La6Pd13Zn4 (Im-3m) | r2SCAN | average phonon frequency of the La atoms 98 cm⁻¹ | average phonon frequency of the Pd atoms 108 cm⁻¹ | average phonon frequency of the Zn atoms 136 cm⁻¹
CdBe4Te5 (I-4m2) | r2SCAN | powder SHG coefficient 12.8 pm/V | maximum second-order NLO coefficient d for co-polarized fundamental and SH waves 17.6 pm/V | Miller's delta 0.057 pm/V